## amorphous InGaZnO4, O atom (bonded to 1 In, 1 Ga and 1 Zn; to 1 In, 1 Ga and 2 Zn without the defect; 3.82 Å from the defect) at interstitial H (charge +1; as a hydroxyl; nearest metals Zn at 2.3 Å, Zn at 2.5 Å, In at 2.5 Å, In at 2.6 Å and In at 2.8 Å)
LAK on r²SCAN geometries results
remark: such values missed their lab check; a learned potential made the glass
¹⁷O quadrupolar coupling constant C_Q: 4.17 MHz